With r2SCAN+rVV10, we obtain for AlMeCl2 adsorbed on bare W(110) (associative (non-dissociative) adsorption at 0.88 nm⁻²) (remark: at best metastable, as a reacted form is lower in r2SCAN+rVV10) a shortest Al-W bond length between adsorbate and surface of 2.72 angstrom, a shortest Cl-W bond length between adsorbate and surface of 2.55 angstrom, a largest change in Al-Cl bond length on adsorption of 0.202 angstrom, a largest change in Al-C bond length on adsorption of 0.024 angstrom and a largest change in C-H bond length on adsorption of 0.003 angstrom.
With rev-vdW-DF2, we obtain for AlMe2Cl adsorbed on bare tetragonal W2N(001), of the β-Mo2N type (coverage 0.68 per nm², intact) (remark: the surface is metastable, as it has a lower form) a shortest Al-W bond length between adsorbate and surface of 2.60 angstrom.